Simulation summary

According to r2SCAN+rVV10, TlCr2Se4 (space group P2/m, monoclinic) has a magnetic moment per atom of 0.75 μB per atom.
At the r2SCAN+rVV10 level, CsAuAmSe3 (space group Cmcm) shows a magnetic moment per atom of 0.00 μB per atom.
At the DFT (r2SCAN) level, Ni5Al (space group P-62m, hexagonal) shows a magnetic moment per atom of 0.34 μB per atom.
According to r2SCAN+rVV10, NaBeCrTe3 (space group Cmcm) has a magnetic moment per atom of 0.50 μB per atom.
According to DFT (r2SCAN), HfNbRu2 (space group P4/mmm, tetragonal) has a magnetic moment per atom of 0.07 μB per atom.
At the DFT (r2SCAN) level, rhombohedral EuOF shows a magnetic moment per atom of 0.00 μB per atom.
At the DFT (r2SCAN) level, Gd6TcO12 (space group R-3) shows a magnetic moment per atom of 0.05 μB per atom.
At the r2SCAN+U level, Ba6Mo3O14 (space group P3, trigonal) shows a magnetic moment per atom of 0.00 μB per atom.
At the r2SCAN+U level, V9Sb7O32 (space group P-1) shows a magnetic moment per atom of 0.00 μB per atom.
At the DFT (r2SCAN) level, Ti2PdZn3 (space group Cmmm, orthorhombic) shows a magnetic moment per atom of 0.22 μB per atom.
At the DFT (r2SCAN) level, Ba6Si2Bi (space group Immm, orthorhombic) shows a magnetic moment per atom of 0.08 μB per atom.
At the r2SCAN+U level, Rb2Pu(PO4)2 (space group P-3) shows a magnetic moment per atom of 0.31 μB per atom.
At the DFT (r2SCAN) level, SrFe2Ge2 (space group C2/m, monoclinic) shows a magnetic moment per atom of 0.00 μB per atom.
At the DFT (r2SCAN) level, LiCe3Pu3S8 (space group R-3m, rhombohedral) shows a magnetic moment per atom of 0.00 μB per atom.
At the DFT (r2SCAN) level, Sc5CuIn4 (space group P4/mmm) shows a magnetic moment per atom of 0.05 μB per atom.
According to DFT (r2SCAN), ThMoB4 (space group Cmmm) has a magnetic moment per atom of 0.06 μB per atom.
At the DFT (r2SCAN) level, NbV4Cr5 (space group P4/mmm, tetragonal) shows a magnetic moment per atom of 0.00 μB per atom.
At the DFT (r2SCAN) level, Ni14CuSn (space group Amm2, orthorhombic) shows a magnetic moment per atom of 0.55 μB per atom.
At the r2SCAN+U level, Ni3Sb4O6F6 (space group I-43m, cubic) shows a magnetic moment per atom of 0.00 μB per atom.
At the DFT (r2SCAN) level, PdSbO4 (space group Pnc2, orthorhombic) shows a magnetic moment per atom of 0.00 μB per atom.
According to DFT (r2SCAN), Fe (space group Cmcm, orthorhombic) has a magnetic moment per atom of 2.79 μB per atom. Measurements on Fe (Im-3m) find a saturation moment per atom of 2.2 μB (bulk).
At the DFT (r2SCAN) level, NiRuRh2 (space group Pmmm, orthorhombic) shows a magnetic moment per atom of 0.00 μB per atom.
According to r2SCAN+rVV10, Ag2Br3Cl (space group Pm, monoclinic) has a magnetic moment per atom of 0.00 μB per atom.
At the r2SCAN+U level, Rb2Pu3VO12 (space group C2/m, monoclinic) shows a magnetic moment per atom of 0.39 μB per atom.